Calculated properties

Within r²SCAN, PuSr<sub>2</sub>Li<sub>2</sub>N<sub>4</sub> [C2/m] is found to have a m<sub>e</sub>* (DOS) of 6.3 m₀, a N<sub>C</sub> (300 K) of 4e+20 per cm³, a CB1–CB2 separation within the CBM spin channel of 0.32 eV, an effective mass of holes of 1.2 m₀, a m*<sub>DOS</sub>,h of 7.1 m₀ and an effective DOS N<sub>v</sub> (T = 300 K) of 4.8e+20 per cm³.
Within r²SCAN, ordered TiPdSn<sub>0.5</sub>Ge<sub>0.5</sub> [Pm] is found to have a m<sub>e</sub>* (DOS) of 2.5 m₀, a N<sub>C</sub> (300 K) of 9.6e+19 per cm³, a spacing of the two lowest CBs of 0.00 eV, an effective mass of holes of 1.2 m₀, a m*<sub>DOS</sub>,h of 3.6 m₀ and an effective DOS N<sub>v</sub> (T = 300 K) of 1.7e+20 per cm³.
MgCaSe<sub>2</sub> [R-3m] was studied in r²SCAN, where its m<sub>e</sub>* (DOS) equals 1.1 m₀, its N<sub>C</sub> (300 K) equals 2.9e+19 per cm³, its spacing of the two lowest CBs equals 0.86 eV, its effective mass of holes equals 0.67 m₀, its m*<sub>DOS</sub>,h equals 0.77 m₀ and its effective DOS N<sub>v</sub> (T = 300 K) equals 1.7e+19 per cm³.
Within r2SCAN+rVV10, C<sub>10</sub>H<sub>17</sub>NO<sub>3</sub> [P2<sub>1</sub>] is found to have a m<sub>e</sub>* (DOS) of 1.1 m₀, a N<sub>C</sub> (300 K) of 2.8e+19 per cm³, a spacing of the two lowest CBs of 0.43 eV, an effective mass of holes of 9.2 m₀, a m*<sub>DOS</sub>,h of 11 m₀ and an effective DOS N<sub>v</sub> (T = 300 K) of 8.7e+20 per cm³.